Relaxed structures from a DFT study of Re on Ga's site in GaAl3P4 (P-43m)

They can include metastable forms and reference structures, such as a clean host or a free molecule. Learned potentials proposed many of the starting structures, and made any amorphous part.

A periodic cell (Al36Ga11P48Re, charge -1, atomic moments summing to 0.5 μB), relaxed in r2SCAN:
96
Lattice="5.4726 10.9453 5.4726 5.4726 5.4726 -10.9453 -5.4726 10.9453 -5.4726" pbc="T T T"
Al -0.006 13.699 -13.694
P 1.373 15.048 -12.312
P 4.102 23.271 -12.314
Ga -0.002 16.412 -10.951
Al 2.733 13.679 -10.949
Al 2.739 19.154 -10.948
Ga 5.473 21.901 -10.943
P 4.107 9.564 -9.579
P 1.374 12.31 -9.576
P 6.844 12.309 -9.571
P -1.367 15.042 -9.574
P 4.103 15.046 -9.578
P 1.369 17.787 -9.579
P 4.102 20.524 -9.576
Al 5.49 8.183 -8.222
Al 2.74 10.928 -8.215
Al 0.003 13.673 -8.205
Al 5.473 13.679 -8.207
Al 2.734 16.414 -8.212
Al 8.191 16.417 -8.22
Al 0.003 19.151 -8.207
Al 5.471 19.152 -8.211
Al 2.736 21.891 -8.206
P 4.101 6.836 -6.851
P 9.539 17.785 -6.872
P 1.371 9.566 -6.844
P 6.845 9.573 -6.849
P -1.368 12.312 -6.845
P 4.098 12.311 -6.847
P 1.37 15.048 -6.838
P 6.837 15.047 -6.844
P 4.096 17.787 -6.845
P 1.368 20.521 -6.839
P 6.835 20.524 -6.842
P 4.098 23.264 -6.844
Al -2.743 8.229 -5.474
Al 2.746 8.2 -5.478
Ga 0.002 10.94 -5.473
Ga 5.478 10.943 -5.477
Al -2.745 13.654 -5.456
Al 2.737 13.677 -5.47
Al 8.225 13.704 -5.456
Ga 0.001 16.418 -5.463
Ga 5.473 16.416 -5.474
Al 8.199 19.148 -5.479
Al 2.734 19.152 -5.466
Ga 5.465 21.893 -5.475
Al 2.733 24.62 -5.47
P 1.38 6.837 -4.101
P -1.355 9.574 -4.096
P 4.107 9.575 -4.104
P -4.117 12.245 -4.119
P 1.372 12.312 -4.098
P 6.843 12.316 -4.104
P -1.374 15.044 -4.103
P 4.104 15.045 -4.103
P 9.641 15.09 -4.146
P 1.368 17.791 -4.093
P 6.844 17.78 -4.102
P 4.1 20.52 -4.102
Al 8.223 16.391 -2.754
Al 2.736 5.457 -2.73
Al 0.007 8.201 -2.736
Al -2.733 10.943 -2.739
Al 2.739 10.939 -2.733
Al 0 13.682 -2.732
Al 5.476 13.678 -2.733
Al -2.726 16.419 -2.727
Al 2.741 16.418 -2.732
Al 5.474 19.146 -2.744
Al 0.014 19.178 -2.712
Al 2.723 21.869 -2.717
P 1.37 4.091 -1.368
P -1.372 6.835 -1.372
P 4.103 6.84 -1.369
P 1.372 9.571 -1.365
P -1.368 12.318 -1.37
P 4.102 12.314 -1.369
P 6.839 15.047 -1.364
P 1.369 15.052 -1.369
P 4.101 17.797 -1.374
P 1.33 20.564 -1.297
Ga 0.002 5.463 -0.001
Al 2.743 8.206 0.01
Ga 5.472 10.943 0.008
Ga -0.006 10.95 -0.007
Al 2.734 13.68 0.002
Ga 5.47 16.424 -0.007
P 4.102 9.577 1.372
P 1.356 12.314 1.357
P 6.846 12.31 1.372
P 4.108 15.047 1.363
P 1.372 17.794 1.372
Al 5.468 13.674 2.73
Al 2.732 16.411 2.728
Re 5.438 11.002 5.439

A periodic cell (Al36Ga11P48Re, charge +1, atomic moments summing to 0.8 μB), relaxed in r2SCAN:
96
Lattice="5.4726 10.9453 5.4726 5.4726 5.4726 -10.9453 -5.4726 10.9453 -5.4726" pbc="T T T"
Re 0.003 16.413 -16.412
Al 0.028 13.674 -13.663
Al 2.748 16.395 -13.668
P 1.37 15.056 -12.303
Al 2.724 8.226 -10.912
Ga 0.001 10.952 -10.938
Al -2.727 13.689 -10.95
Al 2.743 13.685 -10.937
Ga 0 16.422 -10.934
Al 2.734 19.154 -10.941
P 4.105 9.59 -9.574
P 1.37 12.321 -9.574
P -1.37 15.053 -9.574
P 4.101 15.059 -9.572
P 1.369 17.791 -9.573
P 4.103 20.523 -9.576
P 6.844 23.253 -9.573
Al 2.726 5.506 -8.197
Al -0.005 8.216 -8.199
Al 5.446 8.223 -8.193
Al -2.727 10.98 -8.219
Al 2.735 10.953 -8.204
Al 0.006 13.691 -8.209
Al 5.468 13.685 -8.214
Al 2.732 16.421 -8.204
Al 5.469 19.154 -8.207
Al 2.735 21.887 -8.211
P 4.101 6.846 -6.833
P 1.37 9.581 -6.842
P 6.844 9.573 -6.846
P -1.362 12.319 -6.844
P 4.103 12.323 -6.845
P 1.37 15.052 -6.836
P 6.83 15.059 -6.841
P 4.097 17.796 -6.841
P 9.62 17.764 -6.793
P 1.367 20.526 -6.841
P 6.844 20.516 -6.84
P 4.101 23.263 -6.85
Ga 0.006 5.479 -5.471
Al 2.734 8.218 -5.465
Ga 5.468 10.947 -5.478
Ga 0.01 10.95 -5.472
Al -2.72 13.697 -5.498
Al 2.737 13.684 -5.47
Al 8.191 13.673 -5.501
Ga -0.006 16.42 -5.476
Ga 5.46 16.425 -5.471
Al 2.726 19.155 -5.472
Al -2.718 8.2 -5.442
P 1.371 6.848 -4.101
P -1.359 9.584 -4.101
P 4.108 9.579 -4.103
P -4.142 12.299 -4.144
P 1.371 12.319 -4.102
P 6.848 12.317 -4.107
P -1.373 15.048 -4.1
P 4.103 15.053 -4.104
P 9.61 15.073 -4.138
P 1.364 17.79 -4.094
P 6.832 17.792 -4.1
P 4.089 20.522 -4.096
Al -0.029 19.148 -2.752
Al 0.031 2.751 -2.747
Al -2.729 5.472 -2.728
Al 2.74 5.48 -2.736
Al 0.007 8.212 -2.729
Al 5.474 8.211 -2.735
Al 2.74 10.948 -2.74
Al 0.003 13.682 -2.738
Al 5.471 13.682 -2.744
Al 2.733 16.414 -2.735
P 1.37 4.116 -1.368
P -1.371 6.851 -1.369
P 4.101 6.851 -1.369
P 1.372 9.586 -1.371
P -1.377 12.324 -1.376
P 4.103 12.322 -1.374
P 6.847 15.049 -1.381
P 1.368 15.05 -1.368
P -1.373 17.783 -1.373
P 4.095 17.79 -1.37
P 1.337 20.546 -1.329
Ga 0.001 5.487 0.002
Al 2.73 8.212 -0.005
Ga 0 10.943 0.001
Ga 5.473 10.952 -0.011
Al 2.737 13.681 -0.002
Ga -0.002 16.413 0
P 1.371 6.849 1.372
P 4.104 9.586 1.357
P 1.378 12.321 1.379
P 6.844 12.32 1.36
P 4.104 15.042 1.373
Al 2.729 5.47 2.731
Al 2.728 10.92 2.728

A periodic cell (Al18Ga5P24Re, charge +2, net moment 2 μB), relaxed in HSE06 with forces of up to 0.15 eV/Å left:
48
Lattice="-5.4726 -5.4726 5.4726 -5.4726 5.4726 5.4726 -5.4726 0 -10.9453" pbc="T T T"
Al -8.224 0.06 -8.19
P -6.844 1.381 -6.825
Al -8.178 -2.71 -5.525
Ga -5.471 -0.001 -5.448
Al -8.192 2.729 -5.417
P -9.616 -4.136 -4.148
P -6.849 -1.386 -4.102
P -9.573 1.358 -4.105
Al -2.757 -0.048 -2.758
Al -10.989 -2.711 -2.714
Al -8.201 -0.009 -2.737
Al -10.882 2.731 -2.724
Al -5.472 2.724 -2.731
P -6.852 -4.102 -1.391
P -9.562 -1.389 -1.384
P -4.123 -1.363 -1.37
P -12.297 1.381 -1.385
P -6.847 1.365 -1.373
P -9.575 4.117 -1.355
Al -8.207 -2.753 -0.003
Ga -10.917 -0.003 -0.013
Ga -5.497 -0.002 0.004
Al -8.206 2.728 -0.003
P -1.329 -1.324 1.325
P -6.838 4.118 1.347
P -9.562 -4.102 1.383
P -12.291 -1.363 1.362
P -6.851 -1.388 1.377
P -9.566 1.365 1.365
P -4.12 1.381 1.379
Al -5.427 -2.712 2.707
Al -13.657 -0.048 2.75
Al -8.213 -0.009 2.729
Al -10.942 2.723 2.723
Al -5.534 2.732 2.717
P -6.8 -4.138 4.144
P -9.563 -1.387 4.095
P -4.092 -1.359 4.089
P -6.841 1.358 4.099
Ga -10.941 -0.001 5.439
Al -8.224 2.727 5.411
Re -5.476 -5.46 5.477
Al -8.235 -2.71 5.519
Ga -5.469 0.008 5.468
P -6.849 -1.354 6.849
P -9.572 1.379 6.822
Al -8.19 0.06 8.184
P -9.624 -1.317 9.622

A periodic cell (Al18Ga5P24Re, charge +1, net moment 1 μB), relaxed in HSE06 with forces of up to 0.11 eV/Å left:
48
Lattice="-5.4726 -5.4726 5.4726 -5.4726 5.4726 5.4726 -5.4726 0 -10.9453" pbc="T T T"
Al -8.209 0.038 -8.204
P -6.84 1.377 -6.83
Al -8.19 -2.723 -5.506
Ga -5.463 0.003 -5.459
Al -8.201 2.736 -5.444
P -9.616 -4.125 -4.155
P -6.847 -1.373 -4.11
P -9.57 1.361 -4.104
Al -10.97 -2.726 -2.729
Al -8.205 -0.006 -2.736
Al -2.739 -0.028 -2.737
Al -10.907 2.737 -2.734
Al -5.465 2.732 -2.732
P -6.859 -4.101 -1.391
P -9.572 -1.382 -1.379
P -4.118 -1.37 -1.372
P -12.302 1.378 -1.383
P -6.843 1.37 -1.375
P -9.571 4.112 -1.363
Al -8.207 -2.742 -0.003
Ga -10.929 0.001 -0.01
Ga -5.484 0.002 0
Al -8.206 2.733 -0.003
P -9.556 -4.102 1.383
P -12.296 -1.369 1.365
P -6.841 -1.381 1.372
P -9.571 1.37 1.368
P -4.115 1.38 1.379
P -6.843 4.115 1.356
Al -5.446 -2.727 2.721
Al -13.676 -0.029 2.73
Al -8.209 -0.005 2.728
Al -10.95 2.732 2.723
Al -5.51 2.739 2.728
P -9.566 -1.373 4.101
P -4.089 -1.361 4.088
P -6.844 1.36 4.099
P -4.146 4.132 4.146
P -6.8 -4.125 4.15
Ga -10.949 0.003 5.449
Al -8.214 2.733 5.439
Re -5.474 -5.47 5.474
Al -8.225 -2.724 5.499
Ga -5.47 0.004 5.469
P -9.576 1.374 6.826
P -6.803 4.128 6.799
P -6.854 -1.358 6.85
Al -8.206 0.038 8.198

A periodic cell (Al18Ga5P24Re), relaxed in HSE06 with forces of up to 0.11 eV/Å left:
48
Lattice="-5.4726 -5.4726 5.4726 -5.4726 5.4726 5.4726 -5.4726 0 -10.9453" pbc="T T T"
Re -5.472 0 -10.942
Al -8.205 0.014 -8.211
P -6.843 1.381 -6.84
Al -8.209 -2.734 -5.487
Ga -5.468 0.002 -5.477
Al -8.215 2.744 -5.47
P -9.609 -4.137 -4.148
P -6.844 -1.371 -4.112
P -9.575 1.368 -4.106
Al -10.949 -2.738 -2.748
Al -8.211 -0.004 -2.743
Al -2.73 -0.003 -2.733
Al -10.938 2.746 -2.747
P -6.852 -4.106 -1.38
P -9.577 -1.375 -1.376
P -4.104 -1.374 -1.377
P -12.308 1.378 -1.379
P -6.844 1.368 -1.377
P -9.57 4.103 -1.371
Al -8.207 -2.738 -0.004
Ga -10.942 0.002 -0.004
Ga -5.47 0.002 -0.006
Al -8.206 2.737 -0.002
P -1.343 -1.331 1.334
P -9.565 -4.105 1.37
P -12.308 -1.372 1.369
P -6.837 -1.373 1.367
P -9.57 1.368 1.372
P -4.106 1.378 1.371
P -6.843 4.107 1.367
Al -10.94 -2.738 2.735
Al -5.468 -2.736 2.741
Al -13.686 -0.006 2.725
Al -8.203 -0.004 2.737
Al -10.948 2.735 2.73
Al -5.477 2.745 2.74
P -6.805 -4.141 4.143
P -9.57 -1.372 4.105
P -4.096 -1.362 4.094
P -6.841 1.37 4.1
Al -8.203 -2.735 5.479
Ga -10.946 0.003 5.467
Ga -5.471 0.001 5.468
Al -8.204 2.74 5.466
P -6.844 -1.361 6.844
P -9.576 1.378 6.839
Al -8.208 0.015 8.205
P -9.606 -1.327 9.607

A periodic cell (Al18Ga5P24Re, charge -2, net moment 2 μB), relaxed in HSE06:
48
Lattice="-5.4726 -5.4726 5.4726 -5.4726 5.4726 5.4726 -5.4726 0 -10.9453" pbc="T T T"
P -6.865 1.378 -6.848
Al -8.239 -2.791 -5.458
Ga -5.487 0.011 -5.497
Al -8.23 2.788 -5.508
P -9.584 -4.182 -4.112
P -6.856 -1.368 -4.123
P -9.584 1.398 -4.119
Al -10.928 -2.787 -2.773
Al -8.23 0.011 -2.762
Al -10.975 2.781 -2.761
Al -5.487 -2.727 -2.738
Al -13.669 -0.024 -2.741
Al -2.733 0.018 -2.741
P -6.833 -4.101 -1.351
P -9.585 -1.37 -1.383
P -4.109 -1.367 -1.384
P -12.305 1.371 -1.382
P -6.847 1.372 -1.387
P -9.569 4.105 -1.371
Al -8.206 -2.718 -0.001
Ga -10.948 0.005 -0.005
Ga -5.465 0.008 -0.002
Al -8.208 2.742 -0.003
P -9.583 -4.1 1.346
P -12.306 -1.367 1.378
P -6.826 -1.368 1.378
P -1.363 -1.298 1.364
P -9.57 1.372 1.381
P -4.111 1.373 1.379
P -6.847 4.105 1.364
Al -10.93 -2.727 2.731
Al -13.681 0.018 2.734
Al -2.745 -0.025 2.734
Al -5.483 -2.789 2.763
Al -8.185 0.012 2.755
Al -5.443 2.783 2.758
P -6.829 -4.181 4.104
P -9.557 -1.369 4.113
P -4.107 -1.394 4.108
P -6.832 1.397 4.115
Al -8.175 -2.791 5.45
Ga -10.928 0.008 5.488
Ga -5.47 -0.019 5.468
Al -8.187 2.787 5.502
Re -5.474 5.468 5.472
P -6.834 -1.39 6.828
P -9.549 1.375 6.839
P -9.582 -1.292 9.577

A periodic cell (Al18Ga5P24Re, charge +4), relaxed in HSE06:
48
Lattice="-5.4726 -5.4726 5.4726 -5.4726 5.4726 5.4726 -5.4726 0 -10.9453" pbc="T T T"
P -6.753 -1.281 -9.649
Al -8.266 0.096 -8.15
P -9.568 -1.376 -6.846
P -6.836 1.373 -6.82
Re -10.946 -5.445 -5.47
Al -8.135 -2.684 -5.538
Ga -5.472 -0.008 -5.433
Al -8.156 2.694 -5.38
P -9.637 -4.146 -4.164
P -6.839 -1.383 -4.085
P -9.574 1.349 -4.11
Al -2.805 -0.067 -2.793
Al -11.011 -2.683 -2.678
Al -8.191 -0.012 -2.725
Al -10.834 2.688 -2.678
Al -5.484 2.72 -2.732
P -6.836 -4.089 -1.387
P -9.544 -1.391 -1.382
P -4.125 -1.353 -1.354
P -12.294 1.37 -1.373
P -6.85 1.369 -1.371
P -9.576 4.135 -1.355
Al -8.209 -2.766 -0.003
Ga -10.89 -0.01 -0.013
Ga -5.523 -0.011 0.002
Al -8.204 2.72 -0.003
P -12.286 -1.349 1.349
P -6.838 4.138 1.347
P -9.579 -4.091 1.38
P -6.869 -1.392 1.375
P -9.562 1.37 1.361
P -4.128 1.37 1.368
Al -5.405 -2.684 2.672
Al -8.224 -0.012 2.717
Al -10.932 2.718 2.721
Al -5.58 2.689 2.669
Al -13.611 -0.066 2.783
P -9.576 -1.383 4.078
P -6.839 1.348 4.102
P -6.782 -4.153 4.169
Ga -10.94 -0.006 5.423
Al -8.257 2.689 5.375
Al -8.282 -2.681 5.534
Ga -5.468 0.008 5.465
P -6.845 -1.367 6.838
P -9.581 1.37 6.821
Al -8.145 0.096 8.14
P -9.671 -1.277 9.648

A periodic cell (Al18Ga5P24Re, charge -4, net moment 2 μB), relaxed in HSE06 with forces of up to 0.14 eV/Å left:
48
Lattice="-5.4726 -5.4726 5.4726 -5.4726 5.4726 5.4726 -5.4726 0 -10.9453" pbc="T T T"
P -6.844 -1.276 -9.554
P -9.57 -1.41 -6.827
P -6.875 1.383 -6.842
Ga -10.935 -0.041 -5.469
Ga -5.488 0.036 -5.486
Al -8.232 2.819 -5.501
Re -10.942 5.419 -5.464
Al -8.246 -2.818 -5.444
P -9.6 -4.214 -4.125
P -12.295 -1.405 -4.108
P -6.862 -1.353 -4.121
P -9.578 1.409 -4.117
Al -10.917 -2.808 -2.776
Al -8.225 0.036 -2.758
Al -10.958 2.812 -2.761
Al -5.486 -2.705 -2.732
Al -13.645 -0.03 -2.732
Al -2.71 0.038 -2.718
P -9.572 -1.362 -1.386
P -15.029 -1.262 -1.377
P -4.101 -1.35 -1.378
P -12.289 1.374 -1.383
P -6.835 1.395 -1.374
P -9.559 4.127 -1.357
P -6.826 -4.073 -1.342
Al -8.196 -2.694 0.012
Ga -10.935 0.012 -0.003
Ga -5.458 0.021 0.015
Al -8.201 2.754 0.006
P -9.578 -4.076 1.358
P -12.298 -1.352 1.386
P -6.815 -1.357 1.4
P -9.566 1.395 1.389
P -4.106 1.383 1.397
P -6.839 4.124 1.366
Al -10.918 -2.705 2.74
Al -13.686 0.038 2.727
Al -2.751 -0.034 2.74
Al -5.472 -2.811 2.782
Al -8.171 0.037 2.765
Al -5.444 2.814 2.779
P -6.793 -4.212 4.128
P -9.537 -1.355 4.124
P -6.826 1.41 4.133
Al -8.148 -2.814 5.45
Ga -10.915 0.03 5.491
Al -8.174 2.819 5.513
P -9.525 1.376 6.847

A periodic cell (Al18Ga5P24Re, charge -3, net moment 3 μB), relaxed in HSE06:
48
Lattice="-5.4726 -5.4726 5.4726 -5.4726 5.4726 5.4726 -5.4726 0 -10.9453" pbc="T T T"
P -6.85 1.36 -6.863
Al -8.264 -2.776 -5.456
Ga -5.476 0.004 -5.504
Al -8.251 2.748 -5.529
P -9.625 -4.145 -4.146
P -6.847 -1.37 -4.129
P -9.592 1.368 -4.119
P -4.102 1.36 -4.114
Al -10.935 -2.774 -2.79
Al -8.236 -0.008 -2.763
Al -11.002 2.746 -2.773
Al -5.493 -2.733 -2.736
Al -2.7 0.023 -2.702
P -6.867 -4.113 -1.374
P -9.601 -1.37 -1.371
P -4.095 -1.392 -1.384
P -12.332 1.356 -1.365
P -6.857 1.365 -1.39
P -9.584 4.086 -1.391
Al -8.218 -2.724 -0.006
Ga -10.975 -0.009 0.003
Ga -5.461 -0.008 -0.024
Al -8.221 2.739 -0.009
P -1.356 -1.349 1.344
P -4.108 1.356 1.349
P -12.34 -1.387 1.366
P -6.832 -1.367 1.355
P -9.584 1.365 1.376
P -6.857 4.086 1.373
Al -10.95 -2.733 2.719
Al -13.739 0.022 2.684
Al -8.203 -0.009 2.746
Al -2.719 -0.038 2.694
Al -5.501 -2.775 2.771
Al -5.44 2.746 2.756
P -6.815 -4.142 4.127
P -9.594 -1.37 4.109
P -4.105 -1.376 4.089
P -6.85 1.369 4.101
P -4.13 4.12 4.107
Al -8.175 -2.775 5.437
Ga -10.966 0.002 5.485
Ga -5.483 -0.034 5.462
Al -8.186 2.749 5.516
Re -5.481 5.444 5.46
P -6.859 -1.375 6.837
P -9.59 1.358 6.844
Al -8.245 -0.036 8.231

A periodic cell (Al18Ga5P24Re, charge +3, net moment 1 μB), relaxed in HSE06:
48
Lattice="-5.4726 -5.4726 5.4726 -5.4726 5.4726 5.4726 -5.4726 0 -10.9453" pbc="T T T"
P -6.833 1.37 -6.833
Al -8.141 -2.706 -5.541
Ga -5.463 -0.006 -5.45
Al -8.16 2.714 -5.408
P -9.64 -4.128 -4.168
P -12.224 4.133 -4.171
P -6.84 -1.383 -4.105
P -9.563 1.355 -4.117
Al -2.783 -0.062 -2.782
Al -10.988 -2.699 -2.696
Al -8.188 -0.009 -2.737
Al -10.854 2.711 -2.711
Al -5.471 2.724 -2.736
P -6.837 -4.093 -1.398
P -9.546 -1.386 -1.388
P -4.125 -1.361 -1.37
P -12.283 1.366 -1.388
P -6.843 1.37 -1.379
P -9.568 4.126 -1.364
Al -8.201 -2.757 -0.01
Ga -10.893 -0.006 -0.016
Ga -5.507 -0.005 -0.008
Al -8.201 2.729 -0.012
P -12.277 -1.358 1.348
P -6.838 4.128 1.341
P -9.566 -4.093 1.375
P -6.852 -1.386 1.366
P -9.559 1.371 1.356
P -4.124 1.369 1.368
Al -5.415 -2.702 2.674
Al -8.215 -0.01 2.713
Al -10.934 2.724 2.711
Al -5.553 2.714 2.687
Al -13.622 -0.062 2.76
Al -2.771 0.072 2.767
P -9.563 -1.384 4.081
P -4.089 -1.381 4.088
P -6.84 1.355 4.095
P -6.763 -4.129 4.151
P -4.193 4.139 4.159
Ga -10.939 -0.007 5.425
Al -8.242 2.71 5.389
Re -5.47 -5.46 5.468
Al -8.262 -2.705 5.52
Ga -5.463 0.012 5.458
P -6.84 -1.374 6.835
P -9.572 1.364 6.817
Al -8.156 0.071 8.155

A periodic cell (Al18Ga5P24Re, charge -2), relaxed in HSE06 with forces of up to 0.13 eV/Å left:
48
Lattice="-5.4726 -5.4726 5.4726 -5.4726 5.4726 5.4726 -5.4726 0 -10.9453" pbc="T T T"
P -6.859 1.352 -6.886
P -9.579 -1.382 -6.836
Al -8.22 -2.786 -5.48
Ga -5.478 0.003 -5.51
Al -8.198 2.751 -5.522
P -9.596 -4.19 -4.211
P -6.857 -1.363 -4.137
P -9.571 1.379 -4.135
Al -10.946 -2.808 -2.83
Al -8.23 -0.002 -2.762
Al -10.966 2.766 -2.797
Al -5.508 -2.731 -2.746
Al -13.66 -0.012 -2.717
Al -2.75 0.018 -2.692
P -6.866 -4.11 -1.374
P -9.597 -1.404 -1.414
P -4.139 -1.382 -1.373
P -15.019 -1.314 -1.352
P -12.279 1.374 -1.388
P -6.856 1.373 -1.39
P -9.567 4.102 -1.404
Al -8.216 -2.719 -0.007
Ga -10.93 -0.009 -0.023
Ga -5.499 -0.008 0.003
Al -8.221 2.741 -0.01
P -1.42 -1.321 1.338
P -9.574 -4.11 1.353
P -12.295 -1.38 1.353
P -6.831 -1.401 1.394
P -9.581 1.372 1.376
P -4.157 1.377 1.375
P -6.877 4.1 1.386
Al -10.932 -2.732 2.726
Al -13.688 0.015 2.673
Al -8.206 -0.007 2.744
Al -2.777 -0.016 2.699
Al -5.488 -2.807 2.81
Al -5.475 2.772 2.783
P -9.585 -1.364 4.118
P -6.874 1.382 4.116
P -6.841 -4.188 4.191
Al -8.217 -2.783 5.461
Ga -10.967 -0.002 5.49
Ga -5.487 -0.02 5.462
Al -8.243 2.751 5.509
Re -5.487 5.395 5.466
P -6.859 -1.381 6.82
P -9.583 1.347 6.866

A periodic cell (Al18Ga5P24Re, charge -2), relaxed in HSE06:
48
Lattice="-5.4726 -5.4726 5.4726 -5.4726 5.4726 5.4726 -5.4726 0 -10.9453" pbc="T T T"
P -6.872 1.361 -6.866
Al -8.234 -2.797 -5.476
Ga -5.493 -0.002 -5.513
Al -8.228 2.772 -5.521
P -9.576 -4.185 -4.125
P -6.862 -1.376 -4.135
P -9.579 1.381 -4.127
P -4.124 1.361 -4.137
Al -10.935 -2.797 -2.783
Al -8.224 0.003 -2.764
Al -10.972 2.768 -2.777
Al -5.504 -2.734 -2.74
Al -13.672 -0.035 -2.742
Al -2.758 0.006 -2.741
P -6.844 -4.111 -1.353
P -9.584 -1.381 -1.397
P -4.125 -1.381 -1.383
P -12.3 1.357 -1.393
P -6.851 1.371 -1.389
P -9.573 4.094 -1.385
Al -8.218 -2.729 -0.007
Ga -10.946 -0.01 -0.016
Ga -5.487 -0.009 -0.003
Re -0.012 -0.005 -0.009
Al -8.22 2.733 -0.009
P -12.312 -1.379 1.364
P -6.849 -1.379 1.38
P -1.379 -1.312 1.355
P -9.588 1.372 1.373
P -4.139 1.36 1.378
P -6.867 4.094 1.366
Al -10.937 -2.734 2.721
Al -13.679 0.006 2.722
Al -8.214 0.002 2.746
Al -2.766 -0.037 2.723
Al -5.501 -2.799 2.764
Al -5.468 2.771 2.762
P -6.863 -4.185 4.106
P -9.578 -1.377 4.115
P -4.125 -1.404 4.106
P -6.861 1.382 4.109
Al -8.204 -2.795 5.457
Ga -10.948 -0.004 5.493
Ga -5.484 -0.021 5.462
Al -8.21 2.772 5.506
P -6.84 -1.402 6.821
P -9.567 1.359 6.846
P -9.587 -1.309 9.574

A periodic cell (Al18Ga5P24Re, charge -1, net moment 3 μB), relaxed in HSE06:
48
Lattice="-5.4726 -5.4726 5.4726 -5.4726 5.4726 5.4726 -5.4726 0 -10.9453" pbc="T T T"
P -6.863 1.375 -6.843
Al -8.22 -2.781 -5.464
Ga -5.488 0.008 -5.49
Al -8.218 2.783 -5.495
P -9.553 -4.167 -4.082
P -6.856 -1.368 -4.119
P -9.581 1.398 -4.119
Al -10.933 -2.778 -2.754
Al -13.651 -0.008 -2.757
Al -8.226 0.012 -2.758
Al -2.754 -0.001 -2.762
Al -10.959 2.777 -2.751
Al -5.485 -2.73 -2.742
P -6.83 -4.098 -1.352
P -9.58 -1.371 -1.383
P -4.114 -1.366 -1.383
P -12.298 1.371 -1.383
P -6.845 1.371 -1.385
P -9.569 4.106 -1.364
Al -8.207 -2.723 -0.002
Ga -10.939 0.004 -0.005
Ga -5.474 0.005 -0.002
Al -8.208 2.735 -0.004
P -9.587 -4.098 1.346
P -12.301 -1.366 1.375
P -6.833 -1.37 1.378
P -1.384 -1.307 1.385
P -9.569 1.371 1.379
P -4.117 1.373 1.377
P -6.845 4.105 1.357
Al -5.48 -2.781 2.747
Al -10.931 -2.73 2.735
Al -5.458 2.777 2.746
Al -13.66 -0.002 2.754
Al -8.19 0.011 2.752
Al -2.764 -0.007 2.75
P -6.861 -4.17 4.077
P -9.559 -1.37 4.112
P -4.111 -1.396 4.111
P -6.835 1.397 4.114
Re -5.472 -5.468 5.472
Al -8.193 -2.781 5.457
Ga -10.928 0.007 5.481
Ga -5.47 -0.01 5.468
Al -8.199 2.783 5.489
P -6.83 -1.393 6.825
P -9.551 1.372 6.836
P -9.562 -1.304 9.555

A periodic cell (Al18Ga5P24Re, charge -1, net moment 1 μB), relaxed in HSE06 with forces of up to 0.15 eV/Å left:
48
Lattice="-5.4726 -5.4726 5.4726 -5.4726 5.4726 5.4726 -5.4726 0 -10.9453" pbc="T T T"
P -6.833 1.369 -6.854
P -9.577 -1.367 -6.837
Al -8.228 -2.758 -5.472
Ga -5.469 0.001 -5.482
Al -8.196 2.75 -5.498
P -9.617 -4.166 -4.174
P -6.856 -1.364 -4.116
P -9.576 1.392 -4.118
Al -10.936 -2.766 -2.784
Al -10.958 2.76 -2.751
Al -5.479 -2.726 -2.75
Al -13.663 0.004 -2.746
Al -8.221 0.012 -2.75
Al -2.733 0.02 -2.714
P -6.844 -4.094 -1.377
P -9.578 -1.38 -1.388
P -4.113 -1.373 -1.374
P -15.023 -1.321 -1.372
P -12.307 1.379 -1.376
P -6.844 1.371 -1.373
P -9.562 4.112 -1.384
Al -8.207 -2.725 -0.003
Ga -10.94 0.001 -0.015
Ga -5.472 0.002 0.006
Al -8.207 2.749 -0.003
P -9.573 -4.094 1.369
P -12.3 -1.372 1.367
P -6.834 -1.379 1.382
P -1.393 -1.321 1.367
P -9.569 1.37 1.366
P -4.108 1.379 1.371
P -6.853 4.114 1.377
Al -10.937 -2.726 2.743
Al -13.682 0.019 2.707
Al -8.193 0.011 2.743
Al -2.751 0.002 2.74
Al -5.459 2.76 2.746
Al -5.478 -2.766 2.776
P -9.559 -1.364 4.109
P -6.841 1.392 4.114
P -6.8 -4.165 4.168
Al -8.187 -2.757 5.466
Ga -10.946 0.001 5.472
Ga -5.471 -0.004 5.469
Al -8.22 2.75 5.495
Re -5.472 5.409 5.469
P -6.837 -1.364 6.831
P -9.583 1.367 6.849

A periodic cell (Al18Ga5P24Re, charge +2, net moment 2 μB), relaxed in DD-RSH-CAM:
48
Lattice="-5.4726 -5.4726 5.4726 -5.4726 5.4726 5.4726 -5.4726 0 -10.9453" pbc="T T T"
Al -8.229 0.058 -8.183
P -6.847 1.384 -6.829
Al -8.175 -2.708 -5.523
Ga -5.471 -0.004 -5.452
Al -8.191 2.728 -5.418
P -9.61 -4.131 -4.14
P -6.851 -1.385 -4.096
P -9.566 1.361 -4.099
Al -2.763 -0.046 -2.761
Al -10.988 -2.708 -2.71
Al -8.199 -0.009 -2.732
Al -10.883 2.728 -2.723
Al -5.474 2.724 -2.73
P -6.848 -4.097 -1.391
P -9.556 -1.391 -1.383
P -4.119 -1.369 -1.373
P -12.304 1.383 -1.388
P -6.849 1.368 -1.372
P -9.571 4.112 -1.363
Al -8.207 -2.756 -0.003
Ga -10.918 -0.002 -0.014
Ga -5.493 -0.002 0.005
Al -8.207 2.729 -0.004
P -1.335 -1.327 1.332
P -9.566 -4.097 1.383
P -12.294 -1.367 1.366
P -6.856 -1.39 1.375
P -9.564 1.369 1.365
P -4.113 1.384 1.383
P -6.844 4.114 1.355
Al -5.428 -2.709 2.703
Al -8.214 -0.009 2.724
Al -10.942 2.723 2.72
Al -5.533 2.73 2.716
Al -13.65 -0.047 2.753
P -6.805 -4.132 4.136
P -9.562 -1.386 4.088
P -4.094 -1.366 4.091
P -6.848 1.361 4.093
Ga -10.942 -0.005 5.442
Al -8.224 2.726 5.412
Re -5.475 -5.459 5.475
Al -8.239 -2.708 5.517
Ga -5.471 0.013 5.469
P -6.85 -1.362 6.848
P -9.57 1.382 6.826
Al -8.186 0.059 8.177
P -9.616 -1.321 9.614
